DFT results

Formula  Space group  Theory  Result
ZrSi4C5  P3m1  LDA  mean electron mass 0.68 electron masses
Ba2AlBiO6  Fm-3m  HSE06  energy of formation -2.29 eV per atom